At the r²SCAN level, Ca3MoO6 [R-3, #148] shows a 298 K rms displacement ⟨u_c²⟩^(1/2) of calcium atoms of 0.083 Å, a Ca RMS displacement ⊥ c at 298 K of 0.076 Å, a 298 K rms displacement ⟨u_c²⟩^(1/2) of molybdenum atoms of 0.067 Å, a Mo RMS displacement ⊥ c at 298 K of 0.064 Å, a 298 K rms displacement ⟨u_c²⟩^(1/2) of oxygen atoms of 0.088 Å and an O RMS displacement ⊥ c at 298 K of 0.082 Å.
At the r2SCAN+rVV10 level, CaGa2Te4 [Cccm, #66] shows a root mean square displacement (RMSD) of Te along the crystallographic a axis at 298 K of 0.111 Å, a √⟨u_b²⟩ of Te at 298 K of 0.116 Å and a 298 K rms displacement ⟨u_c²⟩^(1/2) of tellurium atoms of 0.114 Å.
At the r²SCAN level, Sc3SnS6 [R-3, #148] shows a 298 K rms displacement ⟨u_c²⟩^(1/2) of scandium atoms of 0.087 Å, a Sc RMS displacement ⊥ c at 298 K of 0.093 Å, a 298 K rms displacement ⟨u_c²⟩^(1/2) of tin atoms of 0.100 Å, a Sn RMS displacement ⊥ c at 298 K of 0.093 Å, a 298 K rms displacement ⟨u_c²⟩^(1/2) of sulfur atoms of 0.093 Å and a S RMS displacement ⊥ c at 298 K of 0.097 Å.
At the r²SCAN level, Ba7Ti2Ta4O21 [R-3m] shows a 298 K rms displacement ⟨u_c²⟩^(1/2) of barium atoms of 0.079 Å, a Ba RMS displacement ⊥ c at 298 K of 0.079 Å, a 298 K rms displacement ⟨u_c²⟩^(1/2) of titanium atoms of 0.061 Å, a Ti RMS displacement ⊥ c at 298 K of 0.065 Å, a 298 K rms displacement ⟨u_c²⟩^(1/2) of tantalum atoms of 0.058 Å and a Ta RMS displacement ⊥ c at 298 K of 0.061 Å.